Computed values

Formula; Space group; Method; Result
Ag3SbSe2S2; C2; r²SCAN+rVV10 and r²SCAN; "effective e33 along the optimum direction 0.42 C/m²; piezoelectric coefficient d33 maximized over crystal orientation 13.7 pC/N; highest shear-mode piezoelectric charge coefficient 19.8 pC/N; magnitude of the hydrostatic piezoelectric coefficient dh 6.1 pC/N; longitudinal g_max 112 mV m/N; (k_t²)_max 2.6 %"
CuAlTeS; I212121; DFT (r2SCAN); "effective e33 along the optimum direction 0.04 C/m²; piezoelectric coefficient d33 maximized over crystal orientation 0.4 pC/N; highest shear-mode piezoelectric charge coefficient 0.9 pC/N; magnitude of the hydrostatic piezoelectric coefficient dh 0.0 pC/N; longitudinal g_max 5.0 mV m/N; (k_t²)_max 0.0 %"
silver aluminum ditelluride (AgAlTe2); Pmn2_1; r²SCAN+rVV10 and r²SCAN; "effective e33 along the optimum direction 0.12 C/m²; piezoelectric coefficient d33 maximized over crystal orientation 2.4 pC/N; highest shear-mode piezoelectric charge coefficient 5.7 pC/N; magnitude of the hydrostatic piezoelectric coefficient dh 0.8 pC/N; longitudinal g_max 26.2 mV m/N; (k_t²)_max 0.2 %"
BiCuMo2O8 (bismuth copper molybdenum oxide); P1; DFT (r2SCAN); "effective e33 along the optimum direction 1.40 C/m²; piezoelectric coefficient d33 maximized over crystal orientation 25.4 pC/N; highest shear-mode piezoelectric charge coefficient 32.5 pC/N; magnitude of the hydrostatic piezoelectric coefficient dh 11.6 pC/N; longitudinal g_max 41.4 mV m/N; maximum effective transverse piezoelectric coefficient e31,f 1.64 C/m²"
Mg2SnGeN4; Pmn21; DFT (r2SCAN); "effective e33 along the optimum direction 1.28 C/m²; piezoelectric coefficient d33 maximized over crystal orientation 7.0 pC/N; highest shear-mode piezoelectric charge coefficient 9.5 pC/N; magnitude of the hydrostatic piezoelectric coefficient dh 0.7 pC/N; longitudinal g_max 69.5 mV m/N; (k_t²)_max 6.7 %"
Ga2Se2S; Cc; DFT (r2SCAN); "effective e33 along the optimum direction 0.21 C/m²; piezoelectric coefficient d33 maximized over crystal orientation 3.8 pC/N; highest shear-mode piezoelectric charge coefficient 6.9 pC/N; magnitude of the hydrostatic piezoelectric coefficient dh 2.8 pC/N; longitudinal g_max 49.3 mV m/N; (k_t²)_max 0.7 %"
Al11O15N; P1; DFT (r2SCAN); "effective e33 along the optimum direction 0.24 C/m²; piezoelectric coefficient d33 maximized over crystal orientation 1.2 pC/N; highest shear-mode piezoelectric charge coefficient 2.1 pC/N; magnitude of the hydrostatic piezoelectric coefficient dh 0.3 pC/N; longitudinal g_max 14.7 mV m/N; (k_t²)_max 0.2 %"
Al2AsP; P-4m2; DFT (r2SCAN); "effective e33 along the optimum direction 0.04 C/m²; piezoelectric coefficient d33 maximized over crystal orientation 0.3 pC/N; highest shear-mode piezoelectric charge coefficient 0.6 pC/N; magnitude of the hydrostatic piezoelectric coefficient dh 0.0 pC/N; longitudinal g_max 3.6 mV m/N; (k_t²)_max 0.0 %"
Ca3Si2O6(OH)2·2H2O; Cc; DFT (r2SCAN); "effective e33 along the optimum direction 0.84 C/m²; piezoelectric coefficient d33 maximized over crystal orientation 8.5 pC/N; magnitude of the hydrostatic piezoelectric coefficient dh 5.7 pC/N; longitudinal g_max 105 mV m/N; (k_t²)_max 6.4 %"
BeCdGe2P4; I-4; DFT (r2SCAN); "effective e33 along the optimum direction 0.09 C/m²; piezoelectric coefficient d33 maximized over crystal orientation 0.7 pC/N; highest shear-mode piezoelectric charge coefficient 2.0 pC/N; magnitude of the hydrostatic piezoelectric coefficient dh 0.0 pC/N; longitudinal g_max 6.6 mV m/N; (k_t²)_max 0.0 %"
ordered AgTe0.5SeS0.5; Cc; r²SCAN+rVV10 and r²SCAN; "effective e33 along the optimum direction 1.81 C/m²; longitudinal g_max 420 mV m/N; (k_t²)_max 59.0 %"
ordered AlSb0.5P0.5; I-42d; r²SCAN+rVV10 and r²SCAN; "effective e33 along the optimum direction 0.05 C/m²; piezoelectric coefficient d33 maximized over crystal orientation 0.5 pC/N; highest shear-mode piezoelectric charge coefficient 0.9 pC/N; magnitude of the hydrostatic piezoelectric coefficient dh 0.0 pC/N; longitudinal g_max 5.1 mV m/N; (k_t²)_max 0.0 %"
Bi2CuFeO6 (bismuth copper iron oxide); R3; r²SCAN+U and HSE06; "effective e33 along the optimum direction 4.00 C/m²; piezoelectric coefficient d33 maximized over crystal orientation 33.6 pC/N; highest shear-mode piezoelectric charge coefficient 62.1 pC/N; magnitude of the hydrostatic piezoelectric coefficient dh 22.3 pC/N; longitudinal g_max 66.6 mV m/N; (k_t²)_max 21.6 %"
Cu2CaSiSe4; I-42m; DFT (r2SCAN); "effective e33 along the optimum direction 0.53 C/m²; piezoelectric coefficient d33 maximized over crystal orientation 21.3 pC/N; highest shear-mode piezoelectric charge coefficient 87.0 pC/N; magnitude of the hydrostatic piezoelectric coefficient dh 0.0 pC/N; longitudinal g_max 186 mV m/N; (k_t²)_max 3.6 %"
nickel(IV) oxide (NiO2); P6_3mc; r²SCAN+U+rVV10 and r²SCAN+U; "effective e33 along the optimum direction 0.08 C/m²; piezoelectric coefficient d33 maximized over crystal orientation 3.0 pC/N; highest shear-mode piezoelectric charge coefficient 7.7 pC/N; magnitude of the hydrostatic piezoelectric coefficient dh 0.0 pC/N; longitudinal g_max 28.9 mV m/N; (k_t²)_max 0.0 %"
ZnInAlS4 (zinc indium aluminum sulfide); I-4; DFT (r2SCAN); "effective e33 along the optimum direction 0.28 C/m²; piezoelectric coefficient d33 maximized over crystal orientation 4.1 pC/N; highest shear-mode piezoelectric charge coefficient 8.6 pC/N; magnitude of the hydrostatic piezoelectric coefficient dh 0.0 pC/N; longitudinal g_max 53.9 mV m/N; (k_t²)_max 1.1 %"